First-principles data

DFT-PBEsol gives the point defect Na_W in WGe2 in #139 (1 of 9 replaced) a density of states within about 0.4 eV of the Fermi level of 0.245 states/eV per atom. GAM gives the point defect Bi_W (site 3 of 3) in TaW3S4Se4 in #6 (1 of 6 replaced) a density of states within about 0.4 eV of the Fermi level of 0.410 states/eV per atom. DFT-PBEsol predicts that the point defect Hf_Ba in BaAu3Si in #12 (1 of 6 replaced) has a density of states within about 0.4 eV of the Fermi level of 0.386 states/eV per atom. DFT-HSE06 predicts that Ti5CuNi2 in #139 (remark: doubtful: the average over energy may be far from the value at the Fermi level itself, and can even change the other way) has a density of states within about 0.4 eV of the Fermi level of 0.989 states/eV per atom. DFT-r2SCAN predicts that Ag2In3Sn3 in #21 has a density of states within about 0.4 eV of the Fermi level of 0.364 states/eV per atom. DFT-r2SCAN predicts that a neutral N interstitial in HfNb2WN4 in P-6m2 (32-atom cell) has a density of states within about 0.4 eV of the Fermi level of 0.297 states/eV per atom. r²SCAN+D3(BJ)+SOC gives the neutral point defect C_i in ordered Si1.5Ge0.5C in #115 (calculated in a cell of 48 atoms) a density of states within about 0.4 eV of the Fermi level of 0.158 states/eV per atom. DFT-PBEsol gives PtAu3B4 in #21 a density of states within about 0.4 eV of the Fermi level of 0.268 states/eV per atom.